- alpha-cristobalite SiO2 (101) surface carrying 4.9 × 10¹⁴ single silanols/cm², band of the O-H stretch of weakly hydrogen-bonded OH bonded to Si (the higher in wavenumber of 2 such; 2 modes per cell) at the reacting site before the step O-H* + SiMe3(NEt2) → O-SiMe2(NEt2)* + CH4, simulation cell of 1.6 nm²: rev-vdW-DF2 (remark: such values missed their lab check in r2SCAN+rVV10) intensity-weighted band center in the harmonic approximation 3622 cm⁻¹
- amorphous In-Zn oxide (In:Zn = 1:2), O atom (bonded to 1 In and 3 Zn; 3.17 Å from the defect) at interstitial H (charge +1; as a hydroxyl; nearest metals Zn at 2.3 Å, Zn at 2.5 Å, Zn at 2.5 Å, In at 2.6 Å and Zn at 2.7 Å): DFT-r2SCAN (remark: not checked against measurements; a learned potential made the glass; without the cell's charged background, about 0.2 eV higher per unit of positive charge; with the core hole its sign may differ) ΔEB(O 1s, initial state) with respect to the pristine-film O average 0.33 eV, initial-state O 1s core-level binding energy shift relative to the same atom in the defect-free structure 0.35 eV
- Ga-Zn-O in the amorphous phase (Ga:Zn at. ratio 5:1), Zn atom (neighbours O at 1.99, 2.01, 2.04, 2.06 and 2.36 Å; nearest metal Ga at 2.97 Å; 3.09 Å from the defect) at interstitial H (charge +1; as a hydroxyl; nearest metals Ga at 2.4 Å, Ga at 2.4 Å, Ga at 2.5 Å, Ga at 2.9 Å and Zn at 3.1 Å): HSE06 on r2SCAN geometries (remark: such values missed their lab check; a learned potential made the glass) zinc-67 quadrupolar coupling C_Q 12.0 MHz, electric field gradient asymmetry parameter 0.23
- Ti at the coincidence interface of Ir(111) with Ti(0001), 1.02 nm² of interface per solute atom, supercell with 16:13 surface cells, rotation angle 13.9°, in-plane strains in Ti of 2.7% and 2.7%: RPBE (remark: the same calculation in r2SCAN missed its lab check; an idealized interface, with no sites tried inside the Ti; the interface's composition is only metastable; the conductor would break within itself first) Rice-Wang embrittlement energy per solute atom, signed negative for embrittlers and positive for cohesion enhancers, solute ending up on the Ti fracture surface 3.36 eV
- Al-on-Ni substitution at the coincidence heterointerface of Pnma NiSi(010) and WC-prototype TaN(0001) with Ta termination, one solute per 1.42 nm² of interface, lattice-matched at 5:19 surface cells with a 7.4° twist, mismatch strain of 3.5% and -3% taken up by TaN: DFT-r2SCAN (remark: this method missed its lab check; an idealized interface, with no sites tried inside the TaN; the host has moments that may be an artifact; the conductor would break within itself first) change in ideal work of separation per segregant atom, Rice-Wang thermodynamic model, segregant on the NiSi fracture surface (negative if embrittling) -0.58 eV, change in work of separation per unit area, solute on the NiSi fracture surface -0.07 J m-2
- clean (111) surface of rhodium, N atom (in C2H6N; bonded to 2 C, and to 2 Rh of the surface) of the adsorbed product of the step SiMe3(NMe2) → SiMe3* + NMe2*, at a coverage of 1.01/nm²: RPBE ΔSCF on r2SCAN+rVV10 geometries (remark: its lab check passed, but had no case like this; the product may have lower forms) binding energy of the N 1s photoemission line (zero at the Fermi level, calibrated using one measured line) 398.46 eV
- free-standing rutile (P42/mnm) TiO2(110) slab with 6 cation layers, Nd-doped on Ti sites in a 2×1 cell, 2 Nd and 1 O vacancy per 38 Å² cell, bare, dopants in the middle layers: PBEsol on r2SCAN+rVV10 geometries (remark: not checked against measurements) solution energy (taking up hexagonal Nd2O3 and giving off rutile TiO2) 0.470 eV per Nd, absolute change in vacuum-level offset upon doping 0.45 eV
- Si(111), with one OH on each top Si atom, ordered monolayer of the aminosilane C10H17NSi (O-H* + R-SiMe2(NMe2) → O-SiMe2R* + HNMe2, R = phenyl), coverage 2.61 molecules nm⁻², 2 per surface cell: rev-vdW-DF2 (remark: this kind of calculation missed its lab check) SAM thickness (uncoated surface's top atom to molecules' top atom, H atoms excluded) 4.9 Å
- aluminum nitride, boron–calcium complex (B_Al–Ca_Al), charge 0, spin 1/2, about Cs symmetry, nucleus: Ca with 4 N at 2.19 to 2.26 Å, part of the defect, 3.0 Å from the atom with the most spin: PBEsol on HSE06 geometries ⁴³Ca quadrupolar coupling constant CQ -1.76 MHz, site spin magnetisation (Voronoi-cell integration) 0.001 electrons
- β-phase Si3N4 (0001) surface with areal densities of 6.0 NH2/nm² and 6.0 NH/nm², band of the bend of NH bonded to two B and Si (the higher in wavenumber of 2 such; one mode per cell) at the reacting site after the step N-H* + B2H6 → N-B2H5* + H2, simulation cell of 1.5 nm²: r2SCAN+rVV10 (remark: not checked against measurements; the product may have lower forms) absolute IR intensity A per cell (E-field perpendicular to the surface) 37 km/mol
- iridium monosilicide [Pnma], interstitial iodine atom, I on the Si site with the host atom pushed off it, p(I2) = 1 bar, assuming no compound formation: RPBE on rescaled r2SCAN geometries (remark: not checked against measurements; the lowest interstitial has a host atom off its site, which may take a high barrier to reach; the small cell strains the interstitial, raising its energy) common logarithm of the equilibrium I-to-host atom ratio in solid solution at 100 °C -85.0, common logarithm of the equilibrium I-to-host atom ratio in solid solution at 400 °C -49.2, common logarithm of the equilibrium I-to-host atom ratio in solid solution at 800 °C -32.6
- H2* → 2 H* on Al/Ni-terminated NiAl(110) at 8.5 CH3 nm⁻² precoverage, A = 0.94 nm²: rev-vdW-DF2 (remark: this method missed its lab check on clean surfaces' barriers; DFT didn't follow the whole path) Ea from the adsorbed reactant 0.90 eV, Ea,rev (from separately adsorbed products) 1.24 eV, energy of the activated complex relative to the reactant in the gas phase 0.84 eV